Simulation summary

## VMo2WS8 (space group P3m1, trigonal)
PBE+D3(BJ) results
average DOS within approximately ±0.4 eV of the Fermi level: 0.160 states/eV per atom
spin polarization near the Fermi level: -20.79 %
largest local magnetic moment (spin contribution): 0.698 μ_B

## AlZnCuSb2 (space group Pmmm, orthorhombic)
LDA results
electronic DOS g(E_F): 0.393 states/eV per atom

## ZnAl2Se4 (zinc aluminum selenide), two-dimensional structure, on the lattice of ZnAl2S4
MACE-MPA-0 (machine-learned potential) results
remark: without LO-TO splitting
ω_max(Γ): 454 cm^-1

## ordered Ba0.5Sr0.5NbO3 (space group R-3m, rhombohedral), on the lattice of BaSrTi2O6
MACE-MPA-0 (machine-learned potential) results
remark: without LO-TO splitting
ω_max(Γ): 796 cm^-1

## trigonal Se (space group P3221)
PBEsol+D3 results
calculated bandgap energy: 0.18 eV
lab value: band gap 1.8 eV (grey (trigonal))

## PtGe3Se3Te (space group P4/mmm, tetragonal), -1% uniaxial strain along [110]
PET-OMAD-S (machine-learned potential) results
cell volume per atom: 20.9 Å^3/atom

## ordered Cd0.5Hg0.5S0.5Te0.5 (space group P4/mmm, tetragonal)
r²SCAN+SOC results
ΔH_f: -0.27 eV atom⁻¹

## GaSbSTe2, two-dimensional structure
PBEsol results
remark: doubtful
workfunction: 4.35 eV

## PdPtNi2 (space group Pmm2), on the lattice of FePtNi2
PBE results
calculated bandgap energy: 0.00 eV

## PbO (plumbous oxide), two-dimensional structure, +0.75% biaxial strain in its plane
PBEsol results
EA: 2.11 eV

## Bi2Te3 (dibismuth tritelluride) (space group R-3m, rhombohedral), +2% biaxial strain in the (0001) plane, other dimensions held
PBE+D3(BJ) results
remark: doubtful: the gap is so narrow that the bands may be inverted
electron effective mass: 0.09 m_e
lab value: unstrained Bi2Te3 (tetradymite, R-3m): electron mass 0.58 m_e (density-of-states)

## GeSb2S4, sheet
HSE06 results
remark: doubtful
EA: 4.90 eV

## LiNbO3 (lithium metaniobate) (space group R3m, rhombohedral)
GW (G₀W₀@PBE) results
remark: doubtful: differences from other cells or methods may come from unequal k-meshes, smearings or other settings
calculated bandgap energy: 4.36 eV
lab value: LiNbO3 (R3c): optical gap 3.72 eV (single crystal, undoped)

## TaVSe2 (space group R-3m)
SevenNet-l3i5 (machine-learned potential) results
remark: doubtful: it relaxed to a cell whose proportions differ from the given one's by over 8%; without LO-TO splitting
ω_max(Γ): 227 cm^-1

## delafossite AlAuO2 (space group R-3m, rhombohedral)
MACE-MPA-0 (machine-learned potential) results
ΔH_f: -2.00 eV atom⁻¹

## B2NP (space group P3m1, trigonal), +3% uniaxial strain along [0001], other dimensions held
HSEsol results
calculated bandgap energy: 0.85 eV